Crystal, Space group, Functional, Spectral width of the transparent region above the lowest plasmon frequency [eV], Hyperbolic bandwidth [eV], Metric chroma (C*), L*, a*, CIELAB b*
Ca5Bi2O5, P4/mmm, r2SCAN, 1.03, 1.05, 8, 87, -1, 8
tetragonal BiY4CaSe4, I4/m, r2SCAN+rVV10, 0.33, 0.00, 21, 45, -8, -20
monoclinic Al4Ag6BaGe2O12, C2/m, r2SCAN, 1.61, 1.80, 54, 54, 46, 28
cubic Hf6MgN8, Fm-3m, r2SCAN, 0.78, 0.00, 27, 35, -2, -27
cubic Pd4Mg4GeSb3, P-43m, r2SCAN+rVV10, 0.06, 0.00, 55, 74, 32, 45
tetragonal Ac4AsS3, I4/mmm, r2SCAN, 0.18, 0.00, 43, 42, 43, 3
cubic Ca2Te2O7, Fd-3m, r2SCAN, 1.82, 0.00, 19, 23, -6, -18
cubic SnMgLi, F-43m, r2SCAN, 0.00, 0.00, 52, 50, 23, -47
tetragonal Rb4O, I4/mmm, r2SCAN, 3.15, 0.00, 50, 62, -6, 50
Sc7Ti2TaN10, P2/m, r2SCAN, 0.00, 0.00, 26, 42, 20, -16
orthorhombic Zr3CrSc3MgN8, Pmmm, r2SCAN, 0.02, 0.00, 13, 44, 2, -13
orthorhombic Nb2CaBaO6, Pmn2_1, r2SCAN, 2.69, 0.00, 66, 41, 61, 25